Computed values

| Crystal | Case | Functional | Remark | Average reaction energy from zero to this coverage [eV] |
|---|---|---|---|---|
| W(110) surface carrying 3.5 adsorbed bromine atoms per nm², with no termination before adsorption | reaction Br(g) → Br(surface), 0.85 nm² cell | RPBE//r2SCAN+rVV10 | r2SCAN+rVV10 missed its lab check | -3.25 |